Simulation summary

Compound & Space group & Case & Functional & Remark & Formation energy [eV] \\
\hline
Y$_{3}$Pd$_{2}$ & P4/mbm, #127 & neutral point defect Y$_{\mathrm{i}}$, 30-site supercell, μ_Pd at the Pd-rich limit & MS-B86bl & doubtful: it includes the strain energy of another functional's geometry & 4.0 \\
Co9B2Ge4 & I-42m & neutral H interstitial, 30-atom cell, from the pure elements & r2SCAN & - & 0.1 \\
GeSi$_{4}$C & Imm2, #44 & neutral point defect V$_{\mathrm{C}}$, supercell size: 30 atoms, reference: pure elements & MACE-MPA-0 (machine-learned potential) & - & 0.4 \\
Mn$_{2}$FeB$_{2}$ & P4/mbm, #127 & neutral point defect V$_{\mathrm{Mn}}$, supercell size: 40 atoms, reference: pure elements & PBEsol & - & 2.6 \\
In$_{2}$GaAs$_{2}$Sb & Pmm2, #25 & neutral point defect V$_{\mathrm{As}}$ (site 3 of 4), supercell size: 24 atoms, reference: pure elements & HSE06 & doubtful: it includes the strain energy of another functional's geometry & 2.8 \\
TaCu$_{3}$Zn$_{2}$ & P4/mmm, #123 & neutral point defect V$_{\mathrm{Ta}}$, supercell size: 24 atoms, reference: pure elements & PBEsol & doubtful & 2.6 \\
In$_{4}$Ga$_{3}$AlAs$_{8}$ & Pm, #6 & neutral point defect V$_{\mathrm{Ga}}$ (site 1 of 3), supercell size: 32 atoms, reference: pure elements & PET-OMat-S+D3(BJ) (machine-learned potential) & - & 2.8 \\
Ta2VO6 & P-31m & neutral V interstitial, 27-atom cell, from the pure elements & WC & doubtful: it includes the strain energy of another functional's geometry & 0.5 \\
Ti$_{2}$WIn & P4/mmm, #123 & neutral point defect Ti$_{\mathrm{In}}$, supercell size: 32 atoms, reference: pure elements & PET-OMat-S (machine-learned potential) & - & 0.9 \\
InAl5P4As2 & Pm & neutral P vacancy (site 2 of 4), 24-atom cell, from the pure elements & PBEsol & - & 3.8 \\
Ta$_{2}$SnSe$_{4}$ & Cm, #8 & neutral point defect Ta$_{\mathrm{Se}}$ (3-fold site), supercell size: 35 atoms, reference: pure elements & PBEsol & - & 3.8 \\
SnPt2S2Se4 & Cm & neutral Se vacancy (site 1 of 4), 36-atom cell, from the pure elements & BEEF-vdW & doubtful: it includes the strain energy of another functional's geometry & 1.6 \\
Ga4Al2AsSb5 & P1 & neutral Ga-on-Al antisite (next to 4 Sb), 36-atom cell, from the pure elements & PET-MAD-S 1.6 (machine-learned potential) & - & 0.0 \\
Sr2ScRuO6 & R-3 & neutral Sr vacancy, 30-atom cell, from the pure elements & HSE06 & not the ground state; doubtful: it includes the strain energy of another functional's geometry & 9.5 \\
HfSSe & P3m1, #156 & neutral point defect S$_{\mathrm{i}}$, supercell size: 45 atoms, reference: pure elements & optB88-vdW & doubtful: it includes the strain energy of another functional's geometry & 1.0 \\
LaPdGaN & P4/nmm, #129 & neutral point defect Ga$_{\mathrm{Pd}}$, supercell size: 32 atoms, reference: pure elements & r2SCAN & - & 0.7 \\